DFT results

Compound & Symmetry & Method & Formation energy from the elements [eV per atom] \\
\hline
Sc₆Sb₃AsSe₂ & C2/m, No. 12 & r²SCAN & -1.4 \\